In4AlN3P2 (#160), (11-20) facet, 3.7 Å film by r2SCAN → ⟨dNN⟩ 2.113 Å, slab thickness between the outermost nuclei 3.121 Å, closest atom–atom distance 1.788 Å
L12 Pt3Ag, Ti_Ag, 1 in 8 by PET-OMat-S (machine-learned potential) → ΔE_sub -4.0 eV
In3GaAs2Sb2 (#25), Te_Sb, 1 in 8 by HSE06 → calculated electronic gap between occupied and empty levels 0.000 eV
zirconium titanium nitride Zr3TiN4 (#139), (100) facet, 4.5 Å film by r²SCAN+SOC → WF 2.5 eV
copper zinc oxide Cu6ZnO8 (#225), Mn_Zn, 1 in 4 by LDA+U (remark: doubtful: the cells may be in different spin or electronic states, so their differences needn't come from the stated change) → N(E) within ~0.4 eV of EF 0.370 states/eV per atom
Rb2ZrCl4Br2 (C2/m) by PET-OMAD-S+D3(BJ) (machine-learned potential) (remark: doubtful) → E_f -2.0 eV per atom
magnesium zirconium titanium oxide MgZrTiO5 (#12) by rigid-ion Morse (force field) → average volume per atom 13 A^3/atom
InAl5N5As (P3m1), C substituting for N (site 1 of 5), 1 in 15 by r2SCAN (remark: doubtful) → ΔE_sub 2.0 eV
CoSeS (#198), (001) facet, 8.3 Å film by r2SCAN → surface energy σ 0.4 J/m²
AgCuAsO4 (#82), neutral Li_i, 28-atom cell by PBEsol (remark: doubtful: the moment doesn't fit the electron count, so bands are partly filled on this k-mesh) → net spin magnetic moment per cell 2.779 μ_B, largest local spin magnetic moment μ_spin 0.411 μ_B
HfSn2GeO8 (Immm), (010) surface, 10.0 Å film by r2SCAN → calculated smallest direct gap 1.534 eV
BeZn6S4Te3 (Cm) by HSE06 → calculated widest DOS gap near the Fermi level EF 2.002 eV, calculated electronic gap between occupied and empty levels 2.002 eV